First-principles data

Calculations on Sc<sub>2</sub>TiZn<sub>6</sub> in P6/mmm with DFT (r2SCAN) yield a DOS near E<sub>F</sub> (about ±0.2 eV) of 0.517 states/eV per atom, a spin polarization near the Fermi level of 8.18 % and a highest spin moment of any atom of 0.927 μB. With DFT (r2SCAN), we obtain for a (110)-oriented Nb<sub>3</sub>Ti<sub>4</sub> surface in I4/mmm (4.6 Å thick) a DOS near E<sub>F</sub> (about ±0.2 eV) of 1.391 states/eV per atom. With GAM, we obtain for a (101)-oriented AgCa<sub>5</sub>Pd<sub>4</sub> surface in P4/mmm (13.7 Å thick) (remark: doubtful) a DOS near E<sub>F</sub> (about ±0.2 eV) of 0.520 states/eV per atom. With DFT (PBEsol), we obtain for a (100)-oriented In<sub>2</sub>MgSr<sub>2</sub> surface in P4/mbm (15.8 Å thick) a DOS near E<sub>F</sub> (about ±0.2 eV) of 0.890 states/eV per atom. With hybrid DFT (HSE06), we obtain for the (001) surface of LaPdGe2 in Cmcm (4.4 Å film) a DOS near E<sub>F</sub> (about ±0.2 eV) of 0.610 states/eV per atom. With DFT (r2SCAN), we obtain for a film with its surfaces parallel to the (001) planes of AgRu<sub>5</sub>Y<sub>6</sub> (approx. thickness: 7 Å, orientation: {110} (parent cubic basis), substitution: Rh for outermost Ru) (remark: doubtful) a DOS near E<sub>F</sub> (about ±0.2 eV) of 0.604 states/eV per atom. With DFT (PBEsol), we obtain for a (101)-oriented Au<sub>4</sub>PtY<sub>5</sub> surface in P4/mmm (10.4 Å thick) a DOS near E<sub>F</sub> (about ±0.2 eV) of 0.702 states/eV per atom. With optB88-vdW, we obtain for the (100) surface of Nb2Te3 in C2/m (6.2 Å film) a DOS near E<sub>F</sub> (about ±0.2 eV) of 0.547 states/eV per atom. Calculations on a (110)-oriented CaGaScZn surface in F-43m (4.9 Å thick) with DFT (r2SCAN) yield a DOS near E<sub>F</sub> (about ±0.2 eV) of 0.658 states/eV per atom. Calculations on a (10-10)-oriented MnNiSe<sub>2</sub> surface in P-3m1 (9.4 Å thick) with DFT (PBEsol) yield a DOS near E<sub>F</sub> (about ±0.2 eV) of 0.480 states/eV per atom, a spin polarization near the Fermi level of 24.40 % and a highest spin moment of any atom of 3.603 μB. With DFT (r2SCAN), we obtain for a (100)-oriented AsYZr surface in P4/nmm (6.1 Å thick) a DOS near E<sub>F</sub> (about ±0.2 eV) of 1.008 states/eV per atom. Calculations on a (110)-oriented Al<sub>3</sub>Fe<sub>4</sub>Mn surface in P4/mmm (6.0 Å thick) with hybrid DFT (HSE06) yield a DOS near E<sub>F</sub> (about ±0.2 eV) of 0.193 states/eV per atom, a spin polarization near the Fermi level of -5.58 % and a highest spin moment of any atom of 3.647 μB. Calculations on a film with its surfaces parallel to the (110) planes of CoLaP<sub>2</sub>Pd (t<sub>film</sub> ≈ 8 Å, surface ∥ parent {100}_tet) with HISS yield a DOS near E<sub>F</sub> (about ±0.2 eV) of 0.403 states/eV per atom. Calculations on ClN<sub>2</sub>Sr<sub>2</sub> in C2/c with DFT (PBEsol) yield a DOS near E<sub>F</sub> (about ±0.2 eV) of 0.421 states/eV per atom, a Hill shear modulus of 25.06 GPa, an aggregate Young's modulus Y (VRH) of 64.09 GPa, a ν<sub>VRH</sub> of 0.279, a v<sub>L</sub> (polycrystal) of 4.454 km s⁻¹ and an aggregate shear-wave velocity V<sub>S</sub> of 2.466 km s⁻¹. Calculations on a (10-10)-oriented Hf<sub>2</sub>Zr<sub>7</sub> surface in P-62m (14.9 Å thick) with hybrid DFT (HSE06) yield a DOS near E<sub>F</sub> (about ±0.2 eV) of 1.009 states/eV per atom. Calculations on RuPtNi2Al2 in P4mm with hybrid DFT (HSE06) yield a DOS near E<sub>F</sub> (about ±0.2 eV) of 0.554 states/eV per atom.